{"formula": "Zn2Si2PSb3", "sg": "C2", "xc": "HSE06 hybrid DFT", "formation energy per atom [eV/atom]": -0.09}
{"formula": "Ru3CoNi2", "sg": "#8", "xc": "r2SCAN meta-GGA", "remark": "doubtful: it includes the strain energy of another functional's geometry", "formation energy per atom [eV/atom]": 0.17}
{"formula": "Nb2WMo", "sg": "Fm-3m", "xc": "HSE06 hybrid DFT", "remark": "doubtful: it includes the strain energy of another functional's geometry", "formation energy per atom [eV/atom]": -0.09}
{"formula": "Ti4Ru2Ir", "sg": "#2", "xc": "GGA-PBEsol", "formation energy per atom [eV/atom]": -0.72}
{"formula": "Ba2Bi5As", "sg": "#8", "xc": "GGA-PBEsol", "formation energy per atom [eV/atom]": -0.49}
{"formula": "CdMgZnO3", "sg": "#36", "xc": "MACE-MPA-0 (machine-learned potential)", "formation energy per atom [eV/atom]": -1.82}
{"formula": "Sc5AsSe4", "sg": "#71", "xc": "rev-vdW-DF2", "remark": "doubtful: it includes the strain energy of another functional's geometry", "formation energy per atom [eV/atom]": -1.63}
{"formula": "Sn2GeTeSe3", "sg": "#8", "xc": "GGA-PBEsol", "formation energy per atom [eV/atom]": -0.27}
{"formula": "ordered AlAs0.5Sb0.5", "sg": "#6", "xc": "MACE-MPA-0 (machine-learned potential)", "formation energy per atom [eV/atom]": -0.29}
{"formula": "BaYAgSe3", "sg": "Cmcm", "xc": "GGA-PBEsol", "formation energy per atom [eV/atom]": -1.58}
{"formula": "Ti6Co5Ir", "sg": "#71", "xc": "GGA-PBEsol", "formation energy per atom [eV/atom]": -0.49}
{"formula": "ZrVGe", "sg": "I4/mmm", "xc": "mBEEF", "remark": "doubtful: it includes the strain energy of another functional's geometry", "formation energy per atom [eV/atom]": -0.73}
{"formula": "cadmium tin diphosphide chalcopyrite", "xc": "PBEsol+D3", "formation energy per atom [eV/atom]": -0.12, "measured": "formation enthalpy -89.8 kJ/mol, or -0.233 eV/atom"}
{"formula": "Al6SbPAs4", "sg": "Cm", "xc": "DFT-LDA", "remark": "doubtful: it includes the strain energy of another functional's geometry", "formation energy per atom [eV/atom]": -0.42}
{"formula": "ZrTi5C6", "sg": "C2/m", "xc": "r2SCAN meta-GGA", "formation energy per atom [eV/atom]": -1.00}
{"formula": "LaNbO4", "sg": "Cmc21", "xc": "MACE-MPA-0 (machine-learned potential)", "formation energy per atom [eV/atom]": -3.24}